Formula, Case, Functional, Remark, Calculated mean height above the valence band edge of the minority-spin impurity band in the forbidden gap [eV], Calculated minority-spin in-gap impurity band minimum (energy above the VBM) [eV], Calculated energy from the top of the valence band to the top of the minority-spin impurity band within the bandgap [eV], Fractional occupancy of the in-gap impurity band in the minority-spin channel [%], "in-gap IB weight on N (minority spin, ↓) [%]", Degree of localisation of the minority-spin in-gap impurity band on the atoms neighbouring N [%]
F-43m SiGe host with nitrogen incorporated at 1.56% of the germanium lattice positions (3.7×10²⁰ cm⁻³), "ordered alloy at its undoped r2SCAN lattice constants, regularly spaced neutral dopants with local 3m symmetry, without spin-orbit effects", DFT-r2SCAN, not checked against measurements, 0.67, 0.30, 0.81, 0.0, 10, 29
"3C-SiC:N (F-43m, [N] = 3.0×10²¹ cm⁻³, 6.25% of Si sites)", "periodic dopant array, charge state q = 0, cell fixed to the undoped r2SCAN lattice, local symmetry 3m, no SOC", TASK on r2SCAN geometries, not checked against measurements; the valence band edge is ill-defined, 0.32, -0.14, 0.82, 100, 23, 29